Computed values

formula, symmetry, case, functional, remark, result, observed
ZnSnSiO5, Amm2, -, PBEsol, -, computed largest gap near EF 1.622 eV; computed HOMO-LUMO energy gap ΔEHL 1.622 eV, -
inverse Heusler Mn2CoSi, F-43m, -, PBEsol+DMFT, -, largest persistent d-electron local moment in the paramagnet 2.626 Bohr magnetons; largest unscreened (instantaneous) d-shell local moment 2.989 Bohr magnetons, -
MgNiO3(001), Pnma, 9.7 Å thick film, vdW-DF3-opt1, doubtful: it includes the strain energy of another functional's geometry, surface energy 1.7 J m-2, -
Hf2O, -, "(001) film, about 8 Å thick, with Zr for the outermost Hf", PBEsol, -, average DOS within approximately ±0.2 eV of the Fermi level 0.722 states/eV per atom, -
Mg2Pt5Cu, I4/mmm, "neutral Mg vacancy, 32-atom cell", LDA, -, average DOS within approximately ±0.4 eV of the Fermi level 0.676 states/eV per atom, -
Ga4Al6P5Sb5, Cm, -, PBEsol, -, B0 64 GPa, -
alpha-tungstic oxide, P4/nmm, -, HSE06, -, computed largest gap near EF 1.689 eV; computed HOMO-LUMO energy gap ΔEHL 1.689 eV, WO3 (P21/c): band gap 2.7 eV (n-type)
Ge2SbTe4(110), C2/m, 7.8 Å thick film, HSEsol, -, vacuum work function 5.0 eV, -
TiAl2, P63/mmc, "Mn substituting for Ti, 1 in 12", HSE06, -, DOS spin polarization near EF 13.51 %; net magnetic moment of the simulation cell (spin only) 2.131 Bohr magnetons; maximum local spin moment 4.264 Bohr magnetons, -
Nb5Se4, I4/m, "Zr substituting for Nb (12-fold site), 1 in 15", r2SCAN+SOC, -, average DOS within approximately ±0.4 eV of the Fermi level 0.527 states/eV per atom, -
Fe4CoAl2, R-3m, -, LDA, doubtful: it includes the strain energy of another functional's geometry, ΔEf -0.3 eV atom⁻¹, -
GaAl3P2As2, P3m1, "neutral Al_{P} (next to 4 Al), 32-site supercell, all Δμ = 0 relative to the elemental phases", PBEsol, doubtful, formation enthalpy 3.9 eV, -
Lu2CAt2, P-3m1, "two-dimensional (2D) nanosheet, 3-layer", HSE06+D3, -, average distance from each atom to its closest neighbor 2.774 Å; height difference Δz between the highest and lowest atoms 28.43 Å; mean interlayer d-spacing 10.74 Å, -
MgScRhPd, F-43m, "(110) surface, 6.7 Å film", BLYP, -, average DOS within approximately ±0.2 eV of the Fermi level 0.519 states/eV per atom, -
Ag12In3Sn, Fmmm, "neutral Ag_{In} (site 1 of 2), 32-atom simulation cell", r2SCAN, -, average DOS within approximately ±0.4 eV of the Fermi level 0.300 states/eV per atom, -
Ta5Fe, P4/mmm, -, PBEsol, -, unit-cell edge length a 3.175 Å; c-axis lattice parameter 9.759 Å; theoretical density 16.21 g cm⁻³; average distance from each atom to its closest neighbor 2.747 Å; shortest interatomic distance d_min 2.685 Å, -